DFT results

We ran PBEsol ΔSCF on r2SCAN+rVV10 geometries on a surface Ga atom (bonded to 3 N, and to O of the adsorbate; 0.1 Å below the adsorbate-free surface's top heavy atom) beside adsorbed atomic O on bare GaN(10-10) (coverage 1.01 per nm²) (remark: its lab check passed, but had no case like this) and found that its binding energy offset of the gallium 2p3/2 photoemission peak from the substrate's own peak is 0.41 eV.

We ran PBEsol ΔSCF on r2SCAN+rVV10 geometries on a surface Ga atom (bonded to 4 O, and to O of the adsorbate; 1.0 Å below the adsorbate-free surface's top heavy atom) beside the adsorbed product of the step O-Ti(OiPr)3* + H2O → O-Ti(OH)(OiPr)2* + iPrOH (earlier: Ti(OiPr)4 binds at O-H and loses OiPr as iPrOH) on OH-terminated amorphous InGaZnO₄ (6.9 OH nm⁻²) (coverage 0.86 per nm²) (remark: its lab check passed, but had no case like this; one small patch, and a learned potential made the glass; the surface is metastable, as it has a lower form; the product may have lower forms) and found that its binding energy offset of the gallium 2p3/2 photoemission peak from the substrate's own peak is 0.30 eV.